First-principles data

When Zr2Ti3VO2 (space group Imm2, #44) is calculated with DFT-PBEsol, the DOS within ~0.2 eV of EF is 0.663 states/eV per atom. When TiNbMoAl (space group P4mm, #99) is calculated with HSEsol, the DOS within ~0.2 eV of EF is 0.312 states/eV per atom and the avg. Fermi velocity vF is 3.428 10⁵ m/s.